DFT results

## (NH$_4$)$_2$Mn(H$_2$P$_2$O$_7$)$_2$·2H$_2$O (P-1)
r2SCAN+U+rVV10 results
size of the Mn NMR quadrupolar coupling C$_Q$: 17.5 MHz
highest Mn NQR frequency: 5.09 MHz

## BiScV$_2$O$_8$ (P-3m1)
DFT (r2SCAN) results
size of the Sc NMR quadrupolar coupling C$_Q$: 17.7 MHz
highest Sc NQR frequency: 3.79 MHz
principal component of the electric field gradient at the vanadium site: 1.20 ×10²¹ V/m²
asymmetry parameter of the electric field gradient at V: 0.00
size of the V NMR quadrupolar coupling C$_Q$: 1.51 MHz
highest V NQR frequency: 0.323 MHz